{"compound": "gas-phase reaction SnCl3(OCH2CF3) → SnCl3 + OCH2CF3", "method": "PBE0-D3(BJ)", "length of the Sn-O bond to the dissociating ligand before dissociation [Å]": 1.948, "Wiberg-Mayer bond order to the leaving group (total)": 0.70, "relaxed force constant of the dissociating bond [N/m]": 323, "QTAIM charge of the leaving ligand in the reactant [e]": -0.62, "vertical bond dissociation energy, electronic energy only [kJ/mol]": 308}
{"compound": "the gas-phase reaction SnCl2(OMe2) → SnCl2 + Me2O", "method": "PBE0-D3(BJ)", "length of the Sn-O bond to the dissociating ligand before dissociation [Å]": 2.381, "Wiberg-Mayer bond order to the leaving group (total)": 0.29, "relaxed force constant of the dissociating bond [N/m]": 49, "QTAIM charge of the leaving ligand in the reactant [e]": 0.05, "vertical bond dissociation energy, electronic energy only [kJ/mol]": 79}
{"compound": "gas-phase reaction Sn(OSiMe3)4 → Sn(OSiMe3)3 + OSiMe3", "method": "PBE0-D3(BJ)", "length of the Sn-O bond to the dissociating ligand before dissociation [Å]": 1.932, "Wiberg-Mayer bond order to the leaving group (total)": 0.72, "relaxed force constant of the dissociating bond [N/m]": 353, "QTAIM charge of the leaving ligand in the reactant [e]": -0.64, "vertical bond dissociation energy, electronic energy only [kJ/mol]": 414}
{"compound": "gas-phase reaction SnCl3(OSiMe3) → SnCl3 + OSiMe3", "method": "PBE0-D3(BJ)", "length of the Sn-O bond to the dissociating ligand before dissociation [Å]": 1.911, "Wiberg-Mayer bond order to the leaving group (total)": 0.77, "relaxed force constant of the dissociating bond [N/m]": 385, "QTAIM charge of the leaving ligand in the reactant [e]": -0.59, "vertical bond dissociation energy, electronic energy only [kJ/mol]": 373}
{"compound": "gas-phase reaction SnF4(OH2) → SnF4 + H2O", "method": "PBE0-D3(BJ)", "length of the Sn-O bond to the dissociating ligand before dissociation [Å]": 2.278, "Wiberg-Mayer bond order to the leaving group (total)": 0.28, "relaxed force constant of the dissociating bond [N/m]": 71, "QTAIM charge of the leaving ligand in the reactant [e]": 0.09, "vertical bond dissociation energy, electronic energy only [kJ/mol]": 100}
{"compound": "gas-phase reaction Sn(OH)2 → Sn(OH) + OH", "method": "PBE0-D3(BJ)", "length of the Sn-O bond to the dissociating ligand before dissociation [Å]": 1.989, "Wiberg-Mayer bond order to the leaving group (total)": 0.84, "relaxed force constant of the dissociating bond [N/m]": 290, "QTAIM charge of the leaving ligand in the reactant [e]": -0.67, "vertical bond dissociation energy, electronic energy only [kJ/mol]": 408}